crystal  symmetry  system  method  remark  result  measured
ordered TiGe0.5Si1.5  #13  Nb on the Ti site (Nb_Ti) (14-fold site), 25% Nb  PBEsol  -  average DOS within approximately ±0.4 eV of the Fermi level 0.290 states/eV per atom  -
(11-20) ordered Cd0.5Zn0.5Te surface  #160  4.4 Å film  PBEsol  -  average distance from each atom to its closest neighbor 2.606 Å; film thickness (nucleus to nucleus) 2.906 Å; shortest interatomic distance 2.553 Å  -
TaMo  -  (010)-oriented film, about 14 Å thick ({110} on the underlying cubic axes), with Nb for the outermost Ta  PBE  -  average DOS within approximately ±0.2 eV of the Fermi level 0.765 states/eV per atom  -
In8AlGa3P12  P1  -  PBEsol  -  volume per atom 24 Å³ per atom  -
FeCo2Pd  #99  -  PBE  -  total magnetic moment per atom 1.6 μ_B/atom  -
LaScTa2O8  #8  -  PBEsol  -  mean separation ⟨d⟩ between tantalum and its 6 closest neighbors 1.988 Å  -
NiTiTa2O8  #44  -  PBEsol+U  -  largest local spin magnetic moment μ_spin 1.763 Bohr magnetons  -
(11-20) GeSiC surface  #156  6.6 Å film  PBE  -  average DOS within approximately ±0.2 eV of the Fermi level 0.213 states/eV per atom  -
spinel magnesium gallate  -  neutral Mg vacancy (V_Mg), 28-atom cell, from the pure elements  PBEsol  -  formation energy 8.9 eV  -
ordered Sn0.5Si0.5O2  #65  -  HSE06@PBE  -  computed electronic band gap 3.7 eV  -
ordered Sc0.5Al0.25In0.25N  #47  -  MACE-MPA-0+D3(BJ) (machine-learned potential)  -  speed of sound (shear waves, polycrystal) 5.007 km/s; Debye temperature (elastic) 744.2 K  -
IrRh  #47  -  PBE  -  average DOS within approximately ±0.2 eV of the Fermi level 1.165 states/eV per atom  -
(100) ordered InP0.8As0.2 surface  #119  6.4 Å film  PBE  -  ionization potential (IP) 5.1 eV  -
(100) Sc2GaAl3N6 surface  #12  4.5 Å film  PBE  -  surface energy per unit area 2.7 J m⁻²  -
delta-molybdenum mononitride  #186  In on the Mo site (In_Mo) (site 1 of 2), 1 in 16  PBEsol  -  lattice constant a 5.728 Å; unit-cell edge length c 5.651 Å; avg. dopant–NN distance (6 neighbors) 2.293 Å; relative change in mean atomic volume 1.766 %  -
(001) rock-salt lead selenide surface  #225  12.4 Å film  PBEsol  -  E_vac − E_CBM 3.6 eV  PbSe (Fm-3m): electron affinity = 4.2 eV
ordered Mg2.5Zn0.5Al2N4  #1  -  PBEsol  doubtful: the cell and its end members may not have kept one structure  mixing energy relative to Mg3Al2N4 and Zn3Al2N4 in the C2/c structure 11.75 meV per atom  -
(100) BaAg2As2 surface  #139  6.7 Å film  PBEsol  -  average distance from each atom to its closest neighbor 2.732 Å; film thickness (nucleus to nucleus) 4.860 Å; shortest interatomic distance 2.485 Å  -
LiPdO6Cl  #149  neutral interstitial H (H_i), 27-atom cell  PBE  -  maximum host-atom displacement 0.487 Å  -
ZrTi2N3  Immm  -  LDA  -  average DOS within approximately ±0.4 eV of the Fermi level 0.419 states/eV per atom  -
alpha-hafnium nitride bromide  -  isolated sheet, 3 layers  PBE+D3(BJ)  -  E_vac − E_CBM 4.0 eV  -
TiVSi4  P2/c  (001) surface, 4.1 Å film  PBE  -  surface energy per unit area 2.1 J m⁻²  -
aluminum arsenide  -  (10-10)-oriented film, about 14 Å thick, with Sb for the outermost As  HSE06@PBE  -  computed electronic band gap 1.3 eV  -
Sc5AlN6  #10  S on the N site (S_N) (site 2 of 4), 1 in 12  MACE-MPA-0+D3(BJ) (machine-learned potential)  -  ΔE_sub 1.3 eV  -
CaMg14Nb  #187  -  PBEsol  -  average DOS within approximately ±0.4 eV of the Fermi level 0.592 states/eV per atom  -
(010) BaSnS2 surface  #14  5.9 Å film  LDA  -  E_vac − E_CBM 2.2 eV  -
RhAl2  P4/mmm  neutral Rh vacancy, 24-atom cell  r²SCAN  -  average DOS within approximately ±0.4 eV of the Fermi level 0.367 states/eV per atom  -
MgZn2Se3  #156  neutral Mg vacancy (V_Mg), 24-atom cell  HSE06  -  computed max. energy gap near EF 1.972 eV; computed highest occupied to lowest unoccupied eigenvalue gap 0.000 eV; net μ_spin per cell 1.999 Bohr magnetons; largest local spin magnetic moment μ_spin 0.291 Bohr magnetons  -
NiCuIn  P3m1  (11-20) surface, 8.7 Å film  PBE  -  computed electronic band gap 0.0 eV  -
ordered MoSe1.75S0.25  #160  isolated sheet, 2 layers  r2SCAN+D3(BJ)  doubtful  E_vac − E_CBM 4.0 eV  -
ordered In0.5Al0.25Ga0.25Te  #156  Zn on the Al site (Zn_Al), 1 in 4  r2SCAN+D3(BJ)  -  lattice constant a 4.200 Å; unit-cell edge length c 17.32 Å; avg. dopant–NN distance (4 neighbors) 2.612 Å; relative change in mean atomic volume -1.222 %  -
(11-20) TaWMo surface  #156  11.3 Å film  PBEsol  doubtful: it includes the strain energy of another functional's geometry  surface energy per unit area 3.2 J m⁻²  -